DFT results

free-standing Hf₀.₅Zr₀.₅O₂ slab (parent phase: antipolar orthorhombic Pbca, orientation: (001), cation layers: 6), indexed on a 10.0 × 5.2 × 5.1 Å cell, Hf and Zr in alternate planes, bare, doped with 1 La for Hf and 1 interstitial H per 53 Å² cell, dopants in the middle layers
functional: PBEsol on r2SCAN+rVV10 geometries
remark: not checked against measurements; includes a rearrangement of a face
solution energy (taking up hexagonal La2O3 and H2O and giving off monoclinic HfO2): 0.325 eV per La
magnitude of the change on doping in the vacuum-level step: 0.18 eV

free-standing ZrO₂ slab (parent phase: monoclinic P21/c, orientation: (1̄11), cation layers: 6), both faces carrying 2 H₂O each, La-doped (2 La for Zr, 1 V_O) per 44 Å² cell, dopants in the outermost cation plane
functional: PBEsol on r2SCAN+rVV10 geometries
remark: not checked against measurements; includes a lasting rearrangement of the host
solution energy (taking up hexagonal La2O3 and giving off monoclinic ZrO2): -0.255 eV per La